First-principles data

Calculations on Rh at a substitutional site in Ta [Im-3m] with DFT (r2SCAN) yield a Bader charge on Rh of -1.48 e, a magnetic moment on the Rh atom of 0 Bohr magnetons, a defect relaxation volume of -5.7 Å3 and a nearest Rh–Ta separation of 2.83 angstrom.